* CsICl2 (space group R-3m): DD-RSH-CAM theoretical energy gap 4.8 eV
* Na3H2F (space group P-3m1): PET-MAD-S 1.6 (machine-learned potential) (remark: without LO-TO splitting) ω_max(Γ) 916 cm-1
* Sc2AuO2 (space group I4/mmm): OFR2 density of states within about 0.2 eV of the Fermi energy 0.163 states/eV per atom
* LaMoNAs (space group P4/nmm): r2SCAN meta-GGA formation energy -0.8 eV/atom
* RbNaBr2 (space group P4/nmm): PET-MAD-S 1.6 (machine-learned potential) formation energy -1.9 eV/atom
* Y2C3N6 (space group C2/m), -1.2% biaxial strain in the (001) plane: HSE06 hybrid DFT average volume per atom 12 Å³ per atom
* Mg2ZrO4 (space group Imma): DFT (PBEsol) (remark: doubtful) orientationally averaged effective hole mass (harmonic average) 1.780 m_0
* BaYPd2P2 (space group P-3m1): vdW-DF3-opt2 density of states within about 0.2 eV of the Fermi energy 0.252 states/eV per atom
* Ba4Mg2AgAuSn4 (space group Imm2): HSE06 hybrid DFT formation energy -0.6 eV/atom
* LaMnSi3 (space group Fmm2): mBEEF density of states within about 0.4 eV of the Fermi energy 0.677 states/eV per atom
* Li3AsO4 (space group I-42m): DFT (PBEsol) frequency of the lowest Γ-point optical mode (negative values denote imaginary frequencies) 243.9 cm-1, average high-frequency dielectric constant 2.848, orientationally averaged refractive index in the long-wavelength limit 1.688, signed birefringence (n_ε − n_ω) 0.011
* Cu2ZnSiS2Te2 (space group C2), -1.5% biaxial strain in the (001) plane: DFT (PBEsol) frequency of the lowest Γ-point optical mode (negative values denote imaginary frequencies) 61.80 cm-1
* InBN2 (space group P-4m2): MS-B86bl average volume per atom 10 Å³ per atom
* In5As4Sb (space group R3m), +1.5% uniaxial strain along [11-20]: DFT-LDA average volume per atom 29 Å³ per atom
* MgCoNi2C (space group P4/mmm): r2SCAN meta-GGA (remark: without LO-TO splitting) ω_max(Γ) 649 cm-1
* SrRhGe3 (space group I4mm): DFT-LDA density of states within about 0.2 eV of the Fermi energy 0.340 states/eV per atom